DFT results

PBE predicts that 3R-MoSSe (R3m) (+2% biaxial strain parallel to (0001), zero out-of-plane strain) has a harmonic mean of the directional hole effective masses of 0.711 m_0.
PBE predicts that Sc2AlBN4 (Cm) (remark: doubtful) has a harmonic mean of the directional hole effective masses of 1.686 m_0.
WC gives cubic SrTiO3 (Pm-3m) (remark: doubtful) a harmonic mean of the directional hole effective masses of 1.118 m_0.
PBE gives Pb2Zn3S4Se (R3m) a harmonic mean of the directional hole effective masses of 0.408 m_0.